DFT results

Compound & Case & Theory & Remark & Cu 2p3/2 binding energy (referenced to the Fermi level, calibrated to one measured line) [eV] & ΔBE(Cu 2p3/2) vs. the substrate peak [eV] \\
\hline
adsorbate-free Cu(111) & surface Cu atom (bonded to 2 H and 9 Cu; 0.1 Å above the adsorbate-free surface's top heavy atom) beside the adsorbed product of the step SiH2* → SiH* + H* (earlier: SiH4 dissociates at its bond to H, then the fragment gives H to the face), coverage 1.14 per nm² & RPBE ΔSCF on r²SCAN+rVV10 geometries & its lab check passed, but had no case like this; the product may have lower forms & 932.85 & 0.04 \\